Simulation summary

crystal; space group; system; functional; remark; result
clean (10-10) surface of AlN; -; "Ge atom (in GeH3; bonded to 3 H, and to N of the surface) of reacted GeH4 (split into GeH3 (on N) and H (on Al)), coverage 1.08 per nm²"; r2SCAN ΔSCF on r2SCAN+rVV10 geometries; "not checked against measurements; a 3p hole stands in for the 3d one; other products may be lower"; "Ge 3d5/2 chemical shift referenced to the germanium atom bonded to 4 H in the free GeH4 molecule -0.74 eV; Ge 3d5/2 XPS shift due to initial-state effects, relative to Ge with 4 bonded H neighbors in GeH4 vapor 1.13 eV; final-state contribution to the Ge 3d5/2 core-level shift relative to Ge bonded to 4 H in gas-phase GeH4 -1.87 eV"
β-Si3N4(0001) with 6.0 NH2 and 6.0 NH per nm²; -; "etch step (*N)2(*NH)Hf(NH2) + HCl(g) → (*N)2(*NH)HfCl + NH3(g) (HCl replacing NH2; Hf in place of the reacting Si atom; the site also has a dative bond to *NH), 1.50 nm² cell"; r2SCAN+rVV10; "this method missed its lab check on barriers; a barrierless path may exist; a higher saddle may lie on the way; the saddle covers only a later part of the step; the saddle covers only part of the step; the saddle may be that of another motion"; reverse barrier from the adsorbed products 0.26 eV
monoclinic ZrO2; P21/c; Os on Zr's site, charge +3, spin 1/2, about C1 symmetry, nucleus: O with 1 Os at 2.11 Å, 3 Zr at 2.22 to 2.35 Å and 2 O at 2.34 to 2.39 Å, 2.11 Å from the atom with the most spin; r2SCAN on HSE06 geometries; in a test radical the isotropic part was over 25% off the all-electron value; "¹⁷O Fermi contact term 0.58 MHz; ¹⁷O dipolar hyperfine coupling T (A∥ = a_iso + 2T) 2.20 MHz"
clean (110) surface of InP; -; "C atom (in C2H6In; bonded to 3 H and In; C-In 2.16 Å) of the adsorbed product of the step InMe3 → InMe2* + Me*, coverage 0.68 per nm²"; HSE06 ΔSCF on r2SCAN+rVV10 geometries; "not checked against measurements; the product may have lower forms"; EB(C 1s) − EB(C 1s, C bonded to 3 H and In in gas-phase InMe3) -0.71 eV
zircon-type ZrSiO4; -; P–P defect pair (P_{Si}–P_{Si}), charge 0, Cs symmetry, atom: the defect's P with the longer distance to its nearest O, with 3 O and 1 Si as neighbours; r2SCAN; the structure may be metastable in r2SCAN; "ωE (stiffest axis, all other atoms clamped) 735 cm⁻¹; Einstein wavenumber along the intermediate principal axis (all other atoms fixed) 583 cm⁻¹; Einstein-oscillator wavenumber ν̃_E for one atom vibrating along its axis of smallest force constant in an otherwise rigid lattice 568 cm⁻¹"
hydroxylated α-cristobalite SiO2(101) (single silanols, 4.9 OH/nm²); -; "band of the Si-O stretch of OH bonded to Si (mixed with the bend of OH bonded to Si; motion of the slab's own bonds; the lower in wavenumber of 2 such; 2 modes per cell) at the reacting site after the step O-Hf(C5H5)(OH)2* + H2O → O-Hf(OH)3* + CpH (earlier: HfCp(NMe2)3 binds at O-H and loses NMe2 as HNMe2, then H2O replaces the grafted group's NMe2 with OH, releasing HNMe2 (twice)), 1.6 nm² cell"; r2SCAN+rVV10; "such values missed their lab check in r2SCAN+rVV10; the product may have lower forms"; "harmonic wave number of the lowest-energy mode in the band 904 cm⁻¹; upper end of the band's harmonic frequency range 912 cm⁻¹"
hexagonal gallium nitride; -; Ge–In defect pair (Ge_{Ga}–In_{Ga}), charge +1, atom: In with 4 N at 2.09 to 2.14 Å, part of the defect; r2SCAN ΔSCF; such values missed their lab check, which had only other elements; "ΔEB(In 3d) relative to In_Ga (q = 0) 0.48 eV; initial-state In 3d binding-energy shift with respect to the In_Ga defect with charge 0 0.47 eV; In 3d XPS shift due to final-state effects (referenced to indium substituting for gallium in the 0 charge state) 0.01 eV"
DMATMS adsorption on bare InAs(110); -; coverage 0.64 per nm², intact; RPBE-D3//r2SCAN+rVV10; the same calculation in r2SCAN+rVV10 missed its lab check; adsorption energy E_ads (negative = exothermic) -0.85 eV
monoclinic hafnium oxide; P21/c; Ti–N defect pair (Ti_{Hf}–N_{i}), charge 0, spin 1/2, about C1 symmetry, nucleus: O with 1 Ti at 1.94 Å and 2 Hf at 2.05 to 2.11 Å, 2.94 Å from the atom with the most spin; r2SCAN on HSE06 geometries; this charge is never the stable one; spin density integrated over the atom's Voronoi cell 0.017 electrons
gaseous CF2ClBr; -; name: bromochlorodifluoromethane; G0W0@ωB97X-D3(BJ)//ωB97X-D3(BJ); not checked against measurements; "IE of occupied level 9, numbered from the top with degenerate levels merged 20.4 eV; IE of occupied level 10, numbered from the top with degenerate levels merged 22.8 eV; IE of occupied level 11, numbered from the top with degenerate levels merged 26.0 eV; IE of occupied level 12, numbered from the top with degenerate levels merged 27.9 eV; IE of occupied level 13, numbered from the top with degenerate levels merged 38.8 eV; IE of occupied level 14, numbered from the top with degenerate levels merged 40.8 eV"
Mn_4/θ-TaN(0001):NH (1 ML, on the next N sites); -; -; PBEsol; "an idealized termination; the same calculation in r2SCAN+rVV10 missed its lab check; reactions weren't searched for, so a lower one may exist"; ΔE (surface-bond-breaking vs lowest-energy intact configuration) -3.46 eV
interstitial C at the Σ5 (210)[001] symmetric tilt grain boundary in fcc Cu; -; one C atom per 0.14 nm² of boundary, pulled along its normal at 0 K with the lateral lattice held, 30-site bicrystal 3.6 Å across at its narrowest with boundaries 12 Å apart, strain counted from the clean bicrystal's length, tension positive; r2SCAN; -; "normal stress under 0% tensile strain -2.7 GPa; normal stress under 3% tensile strain 4.0 GPa; normal stress under 6% tensile strain 9.3 GPa; normal stress under 9% tensile strain 13.4 GPa; normal stress under 12% tensile strain 16.3 GPa; normal stress under 15% tensile strain 18.6 GPa"
interstitial H in amorphous In-Nb oxide (In:Nb = 5:1); -; charge -1, with H bonded to In at 1.75 Å, In at 2.13 Å, and 2.50 Å from the nearest O; r2SCAN; "a learned potential made the glass; this method's wavenumbers just missed their lab check"; "frequency of the highest harmonic H mode 1758 cm⁻¹; Bader net charge on hydrogen -0.40 e"
initially bare (110)-oriented rutile SnO2 after replacement of 0.8 × 10¹⁴ O atoms/cm² with 2 F per atom removed; -; 1.29 nm² cell; r2SCAN+rVV10; "from a provisional projection; sensitive to the slab's thickness"; "average Sn-O back-bond ICOHP before surface modification (bonds that stay intact, surface Sn that receives 1 added F) -4.54 eV; post-modification mean ICOHP of surviving back bonds to O at surface Sn bonded to 1 added F -4.69 eV"
W diffusion along the Σ19 (116)[1-10] symmetric tilt grain boundary in bcc Mo; -; -; PBEsol; the same calculation in r2SCAN missed its lab check; "diffusion activation energy along [1-10], including any defect formation 1.55 eV; diffusion activation energy along [33-1], including any defect formation 3.29 eV"
CdTe (F-43m) at a substitutional Br doping level of 9.0×10²⁰ cm⁻³ (Te-site dopant fraction x = 6.25%); -; periodic array of neutral dopants, at the undoped r2SCAN+rVV10 lattice, no spin-orbit coupling; TASK on r2SCAN geometries; not checked against measurements; n/ND 1